Simulation summary

* amorphous InGaZnO₄, O atom (bonded to 3 Ga; 3.10 Å from the defect) at interstitial H (charge -1; as H on metal; nearest metals Ga at 1.8 Å, In at 2.0 Å, Ga at 2.9 Å, In at 2.9 Å and In at 3.0 Å): r²SCAN (remark: not checked against measurements; a learned potential made the glass; usually not the lowest form at this charge; without the cell's charged background, about 0.2 eV higher per unit of positive charge; with the core hole its sign may differ) initial-state O 1s binding-energy shift (relative to its element's mean in the defect-free film) 0.27 eV, initial-state O 1s binding-energy shift (relative to the same atom without the defect) -0.03 eV
* amorphous In-Ga mixed oxide with a molar In-to-Ga ratio of 1:1, O atom (bonded to 1 In and 2 Ga; 3.03 Å from the defect) at an O vacancy holding one H (charge +1; as H on metal; the missing O was bonded to 3 In and 1 Ga; nearest metals Ga at 1.8 Å, In at 2.3 Å, In at 2.4 Å, Ga at 3.2 Å and In at 3.3 Å): r²SCAN (remark: not checked against measurements; a learned potential made the glass; without the cell's charged background, about 0.2 eV higher per unit of positive charge; with the core hole its sign may differ) initial-state O 1s binding-energy shift (relative to its element's mean in the defect-free film) 0.05 eV, initial-state O 1s binding-energy shift (relative to the same atom without the defect) -0.20 eV